Calculated properties

Formula, Case, Theory, Remark, Result
"bare CoSi2(111), ending in a Si-Co-Si trilayer", "ordered monolayer of the amine C12H27N (R-NH2 → RNH2*, R = dodecyl), 4.1 molecules per nm², 2 per cell", r2SCAN+rVV10 on rev-vdW-DF2 geometries, this kind of calculation missed its lab check; such changes were mostly too negative; not every molecule is bonded to the surface, ΔWF upon coating -2.51 eV
bare (110)-oriented molybdenum surface, "ordered monolayer of the sulfonic acid C6H6O3S (R-SO3H → RSO3* + ½ H2, R = phenyl), 4.77 molecules per nm², 2 per cell", rev-vdW-DF2, this kind of calculation missed its lab check; such changes were mostly too negative, ΔWF upon coating -2.87 eV
clean AlN(10-10) surface, "ordered monolayer of the thiol C4H10S (R-SH → RS* + H*, R = butyl, H* on a surface anion), 2.59 molecules per nm², 2 per cell", rev-vdW-DF2, this kind of calculation missed its lab check; such changes were mostly too negative, "work function shift relative to the uncoated surface, from the vacuum potential step in the absence of band bending -0.84 eV"
clean NiAl(110) surface, "ordered monolayer of the amine C12H27N (R-NH2 → RNH2*, R = dodecyl), 4.33 molecules per nm², 1 per cell", rev-vdW-DF2, this kind of calculation missed its lab check; such changes were mostly too negative, ΔWF upon coating -2.90 eV
bare (110)-oriented niobium surface, "ordered monolayer of the carboxylic acid C11H5F17O2 (R-COOH → RCOO* + ½ H2, R = 1H,1H,2H,2H-perfluorodecyl), 2.61 molecules per nm², 1 per cell", optB88-vdW on rev-vdW-DF2 geometries, "this kind of calculation missed its lab check; such changes were mostly too negative; noisy by about 0.05 eV; a carboxylate has bent over, and binds through its carbon too", ΔWF upon coating 0.09 eV
clean rutile TiO2(110), "ordered monolayer of the carboxylic acid C3H6O2 (R-COOH → RCOO* + H*, R = ethyl, H* on a surface anion), 5.23 molecules per nm², 2 per cell", optB88-vdW on rev-vdW-DF2 geometries, "this kind of calculation missed its lab check; sensitive to the slab's thickness; such changes were mostly too negative; not every molecule is bonded to the surface; protons moved, so the layer isn't quite the equation's product", "work function shift relative to the uncoated surface, from the vacuum potential step in the absence of band bending -2.17 eV"
"hydroxylated wurtzite ZnO(0001), with 5.6 bridging OH per nm²", "ordered monolayer of the aminosilane C16H37NSi (O-H* + R-SiMe2(NMe2) → O-SiMe2R* + HNMe2, R = dodecyl), 2.77 molecules per nm², 1 per cell", r2SCAN+rVV10 on rev-vdW-DF2 geometries, this kind of calculation missed its lab check; the polar slab has an unscreened field; such changes were mostly too negative, "work function shift relative to the uncoated surface, from the vacuum potential step in the absence of band bending 0.83 eV"
H-terminated Ge(111) (one H per surface Ge atom), "ordered monolayer of the alkene C14H28 (Ge-H* + R-CH=CH2 → Ge-CH2CH2R*, R = dodecyl), 4.81 molecules per nm², 2 per cell", rev-vdW-DF2, this kind of calculation missed its lab check; such changes were mostly too negative, "work function shift relative to the uncoated surface, from the vacuum potential step in the absence of band bending -0.88 eV"
clean θ-TaN(0001) (Ta-terminated), "ordered monolayer of the thiol C18H38S (R-SH → RS* + ½ H2, R = octadecyl), 5.38 molecules per nm², 2 per cell", optB88-vdW on rev-vdW-DF2 geometries, this kind of calculation missed its lab check; such changes were mostly too negative; noisy by about 0.05 eV, ΔWF upon coating -2.55 eV
bare (0001)-oriented rhenium surface, "ordered monolayer of the carboxylic acid C5H10O2 (R-COOH → RCOO* + ½ H2, R = butyl), 4.36 molecules per nm², 2 per cell", BEEF-vdW on rev-vdW-DF2 geometries, this kind of calculation missed its lab check; such changes were mostly too negative, ΔWF upon coating -1.42 eV
clean RuAl(110) surface, "ordered monolayer of the carboxylic acid C12H24O3 (R-COOH → RCOO* + ½ H2, R = 11-hydroxyundecyl), 5.32 molecules per nm², 2 per cell", optB88-vdW on rev-vdW-DF2 geometries, this kind of calculation missed its lab check; r2SCAN+rVV10's magnetism here may be an artefact; such changes were mostly too negative; noisy by about 0.05 eV, ΔWF upon coating -0.74 eV
(001) face of bare monoclinic WO3, "ordered monolayer of the phosphonic acid C11H23O3P (R-PO(OH)2 → RPO3H* + H*, R = undec-10-enyl, H* on a surface anion), 3.69 molecules per nm², 2 per cell", r2SCAN+rVV10 on rev-vdW-DF2 geometries, "this kind of calculation missed its lab check; such changes were mostly too negative; protons moved, so the layer isn't quite the equation's product", "work function shift relative to the uncoated surface, from the vacuum potential step in the absence of band bending -1.77 eV"
"bare tetragonal W2N(001), of the β-Mo2N type", "ordered monolayer of the phosphonic acid C8H19O3P (R-PO(OH)2 → RPO3H* + ½ H2, R = octyl), 3.64 molecules per nm², 2 per cell", rev-vdW-DF2, this kind of calculation missed its lab check; such changes were mostly too negative, ΔWF upon coating -2.03 eV
bare TiC(100), "ordered monolayer of the thiol C8H18S (R-SH → RS* + ½ H2, R = octyl), 5.36 molecules per nm², 1 per cell", BEEF-vdW on rev-vdW-DF2 geometries, this kind of calculation missed its lab check; such changes were mostly too negative, ΔWF upon coating -2.00 eV
(001) face of bare monoclinic ZrO2, "ordered monolayer of the alcohol C8H18O (R-OH → RO* + H*, R = octyl, H* on a surface anion), 3.73 molecules per nm², 1 per cell", r2SCAN+rVV10 on rev-vdW-DF2 geometries, this kind of calculation missed its lab check; such changes were mostly too negative; the surface may rebuild to a lower form, "work function shift relative to the uncoated surface, from the vacuum potential step in the absence of band bending -1.13 eV"
bare (110)-oriented copper surface, "ordered monolayer of the amine C4H11N (R-NH2 → RNH2*, R = butyl), 3.72 molecules per nm², 1 per cell", rev-vdW-DF2, this kind of calculation missed its lab check; such changes were mostly too negative; a thicker slab binds a little more weakly, ΔWF upon coating -2.09 eV
bare (111)-oriented rhodium surface, "ordered monolayer of the carboxylic acid C11H5F17O2 (R-COOH → RCOO* + ½ H2, R = 1H,1H,2H,2H-perfluorodecyl), 3.22 molecules per nm², 2 per cell", BEEF-vdW on rev-vdW-DF2 geometries, this kind of calculation missed its lab check; such changes were mostly too negative, ΔWF upon coating 0.66 eV
bare Ta(110), "ordered monolayer of the amine C6H7N (R-NH2 → RNH2*, R = phenyl), 3.72 molecules per nm², 2 per cell", optB88-vdW on rev-vdW-DF2 geometries, "this kind of calculation missed its lab check; such changes were mostly too negative; noisy by about 0.05 eV; a ring has leant over, and binds through its carbons", ΔWF upon coating -2.05 eV
bare Ir(111), "ordered monolayer of the phosphonic acid C2H7O3P (R-PO(OH)2 → RPO3H* + ½ H2, R = ethyl), 4.49 molecules per nm², 2 per cell", BEEF-vdW on rev-vdW-DF2 geometries, this kind of calculation missed its lab check; such changes were mostly too negative, ΔWF upon coating -2.25 eV
bare (111)-oriented gold surface, "ordered monolayer of the alcohol C4H10O (R-OH → RO* + ½ H2, R = butyl), 5.49 molecules per nm², 2 per cell", BEEF-vdW on rev-vdW-DF2 geometries, this kind of calculation missed its lab check; such changes were mostly too negative; without the herringbone reconstruction, ΔWF upon coating -0.46 eV
bare (0001)-oriented cobalt surface, "ordered monolayer of the sulfonic acid C6H6O3S (R-SO3H → RSO3* + ½ H2, R = phenyl), 4.76 molecules per nm², 2 per cell", rev-vdW-DF2, this kind of calculation missed its lab check; such changes were mostly too negative, ΔWF upon coating -2.73 eV
4H-SiC(0001) with one OH on every top-layer Si atom, "ordered monolayer of the silanetriol C12H12O3Si (O-H* + R-Si(OH)3 → O-Si(OH)2R* + H2O, R = biphenyl-4-yl), 4.07 molecules per nm², 2 per cell", r2SCAN+rVV10 on rev-vdW-DF2 geometries, "this kind of calculation missed its lab check; on the hexagonally stacked one of this polytype's two terraces; such changes were mostly too negative; the silanes aren't cross-linked; the uncoated slab has two close forms, which differ in work function", "work function shift relative to the uncoated surface, from the vacuum potential step in the absence of band bending -0.88 eV"
clean MgO(100) surface, "ordered monolayer of the amine C18H39N (R-NH2 → RNH2*, R = octadecyl), 3.25 molecules per nm², 2 per cell", rev-vdW-DF2, this kind of calculation missed its lab check; such changes were mostly too negative, "work function shift relative to the uncoated surface, from the vacuum potential step in the absence of band bending -1.26 eV"
bare Ag(111), "ordered monolayer of the sulfonic acid C12H26O3S (R-SO3H → RSO3* + ½ H2, R = dodecyl), 3.47 molecules per nm², 1 per cell", rev-vdW-DF2, this kind of calculation missed its lab check; such changes were mostly too negative, ΔWF upon coating 0.75 eV